Calculated properties

r2SCAN+D3(BJ) gives Ba2AlInO5 [Fmm2] (remark: doubtful: the cell and its end members may not have kept one structure) an excess enthalpy over a mechanical mixture of I4̄2m Ba₂In₂O₅ and I4̄2m Ba₂Al₂O₅ of -11.01 meV per atom.